{"formula": "AgTlTe", "sg": "P4/nmm, no. 129", "xc": "r2SCAN", "density ρ [g/cm3]": 8.19, "cohesive energy [eV atom⁻¹]": 2.66}
{"formula": "HF", "sg": "Cmc21, no. 36", "xc": "r2SCAN", "remark": "without LO-TO splitting", "ω_max(Γ) [cm-1]": 3205}
{"formula": "TiSb2O6", "sg": "R3, no. 146", "xc": "r²SCAN+rVV10", "total magnetic moment per atom [μ_B/atom]": 0.00}
{"formula": "HgAg2SI2", "sg": "Cmc21, no. 36", "xc": "HSE06", "theoretical minimum vertical gap between the valence and conduction bands [eV]": 2.44}
{"formula": "In2Nb2TiLi", "sg": "P4mm, no. 99", "xc": "r2SCAN", "formation energy [eV atom⁻¹]": -0.20}
{"formula": "Ta4Sn3In5S8", "sg": "P3m1, no. 156", "xc": "r²SCAN+rVV10", "theoretical electronic band gap [eV]": 0.00}
{"formula": "Li15(N3)Te7", "sg": "Cm", "xc": "HSE06 with spin-orbit coupling", "Eg (HSE06+SOC) [eV]": 2.76, "valence-band-edge spin splitting calculated with HSE06 [meV]": 0.000, "Rashba spin-orbit coupling parameter at the top of the valence band in HSE06 [eV Å]": 0.06, "fraction of the valence-band-edge spin texture along a single axis (HSE06) [%]": 84, "HSE06 overall share of valence-band-edge spins along a single axis [%]": 70, "HSE06 spin-splitting energy ΔE at the CBM [meV]": 0.000}
{"formula": "Pd2BrCl3", "sg": "P1", "xc": "r²SCAN+rVV10", "total magnetic moment per atom [μ_B/atom]": 0.00}
{"formula": "Be13Zr", "sg": "Fm-3c, no. 226", "xc": "r2SCAN", "total magnetic moment per atom [μ_B/atom]": 0.00}
{"formula": "MnSrBr4", "sg": "P2/m, no. 10", "xc": "r²SCAN+U+rVV10", "electron density-of-states effective mass [m_e]": 0.67, "smallest splitting between the lowest and next conduction bands near the conduction band minimum [eV]": 0.27, "minimum directional electron effective mass [m_e]": 0.41, "effective electron mass mn* in the direction of largest mass [m_e]": 1.36, "interband spacing to the next-higher band at the electron band edge [eV]": 0.31, "hole DOS mass [m_e]": 10.54}
{"formula": "L-Mg2NF", "xc": "r²SCAN+rVV10", "density ρ [g/cm3]": 3.12, "energy above the lowest-energy combination of other phases [meV/atom]": 1, "cohesive energy [eV atom⁻¹]": 4.39, "measured": "density = 3.07 g/cm³ (tetragonal, X-ray density, powder X-ray diffraction)"}
{"formula": "Mn3SeS2", "sg": "Immm", "xc": "r²SCAN+rVV10", "max. atomic moment [Bohr magnetons]": 4.30, "volume magnetization μ0M [T]": 0.00, "magnetic energy difference ΔE = E_other − EFM (lowest-energy other order) [meV per magnetic atom]": -117}